First-principles data

amorphous HfO2 with 6.7 OH per nm², trimethylindium adsorbed on a full inhibitor layer of butanethiol (bound by BuSH + OH* → C4H9S* + H2O; 3.3 per nm²), 1.19 nm² cell by rev-vdW-DF2//r2SCAN+rVV10 (remark: not checked against measurements; one patch of a glass that a learned potential made) → adsorption energy for molecular (undissociated) adsorption, negative if favourable -0.78 eV
clean (0001) facet of Ru, (2,4-dimethylpentadienyl)(ethylcyclopentadienyl)ruthenium adsorbed on a full inhibitor layer of ethanol (bound by EtOH → C2H5O* + ½ H2; 5.7 per nm²), less one molecule per cell,, cell footprint 1.57 nm² by r2SCAN+rVV10 (remark: not checked against measurements) → adsorption energy for molecular (undissociated) adsorption, negative if favourable -0.64 eV
bare TiN(100) slab, H2O adsorbed on a full inhibitor layer of butylphosphonic acid (bound by BuPO3H2 → PC4H10O3* + ½ H2; 5.6 per nm²), cell footprint 1.78 nm² by optB88-vdW//r2SCAN+rVV10 (remark: r2SCAN+rVV10 missed its lab check on layers' densities and losses; its electronic state is in doubt) → adsorption energy for molecular (undissociated) adsorption, negative if favourable -0.16 eV
amorphous SiO2 film surface with an areal OH density of 4.1/nm², H2 adsorbed on a full inhibitor layer of butyltrihydroxysilane (bound by Si(nBu)(OH)3 + H* → SiC4H11O2* + H2O; 2.8 per nm²), cell footprint 1.45 nm² by r2SCAN+rVV10 (remark: this method missed its lab check on layers' densities and losses; one patch of a glass that a learned potential made; the slab has a lower form) → adsorption energy for molecular (undissociated) adsorption, negative if favourable -0.07 eV